Simulation summary

Crystal, Case, Functional, Remark, Result
initially unpassivated palladium (111) surface with fluorine adsorbed to an areal density of 5.1 atoms/nm², "reaction F(g) → F(surface), 0.79 nm² surface cell", r2SCAN+rVV10, this method missed its lab check; its electronic state is in doubt; r2SCAN+rVV10's magnetism here may be an artefact, mean energy change of the reaction on going from zero to this coverage -3.32 eV
"rearranged form of amorphous Al2O3 with OH, after adsorbing 1.8 HCl per nm²", "reaction HCl(g) → HCl(surface, split or whole), 1.11 nm² cell", HSE06//r2SCAN+rVV10, "not checked against measurements; a rebuilt layer, which a real surface needn't reach; one patch of a glass that a learned potential made", ΔE_r averaged over the coverage interval starting at 0.9 nm⁻² and ending at this coverage -0.82 eV
initially unpassivated GaN(10-10) with fluorine adsorbed to an areal density of 8.1 atoms/nm², "reaction HF(g) → F(surface) + 1/2 H2(g), 0.99 nm² surface cell", r2SCAN+rVV10, "not checked against measurements; a rebuilt layer, which a real surface needn't reach", mean energy change of the reaction on going from zero to this coverage -0.77 eV
restructured clean m-ZrO2(001) after adsorption of 8.4 HBr molecules per nm², "reaction HBr(g) → HBr(surface, split or whole), 1.07 nm² surface cell", rev-vdW-DF2//r2SCAN+rVV10, "not checked against measurements; a rebuilt layer, which a real surface needn't reach", mean energy change of the reaction on going from zero to this coverage -1.24 eV; ΔE_r averaged over the coverage interval starting at 5.6 nm⁻² and ending at this coverage -0.85 eV